First-principles data

| formula | system | method | remark | result |
|---|---|---|---|---|
| amorphous InGaZnO4 (cooled at 3 K/ps) | Zn atom (bonded to 4 O at 1.90 to 2.06 Å), defect-free, quenched sample 5 | r²SCAN with semicore states | such values missed their lab check; a learned potential made the glass | quadrupole coupling C_Q of ⁶⁷Zn -17.7 MHz |
| α-cristobalite SiO2(101) with 4.9 single silanols per nm² | surface O atom (bonded to H and Si, and to La of the adsorbate; 0.1 Å above the adsorbate-free surface's top heavy atom) beside intact adsorbed La(iPrCp)3, coverage 0.61 per nm² | r²SCAN ΔSCF on r²SCAN+rVV10 geometries | its lab check passed, but had no case like this | core-level O 1s binding energy (from the vacuum level of the adsorbate-free surface, calibrated to one measured line) 538.63 eV; core-level O 1s binding-energy shift (relative to the substrate's own line) 0.66 eV; initial-state part of the O 1s shift (relative to the substrate's own line) 0.69 eV; final-state (screening) part of the O 1s shift (relative to the substrate's own line) -0.03 eV |